Calculated properties

When the (100) facet of nickel disilicide [I4/mcm, no. 140] (8.2 Å thick) is calculated with PBE (remark: doubtful: it includes the strain energy of another functional's geometry), the γ_surf is 1.23 J/m². We ran PBE on the (001) facet of Ge2Si4Ta3 [C2, no. 5] (6.7 Å thick) and found that its γ_surf is 1.98 J/m².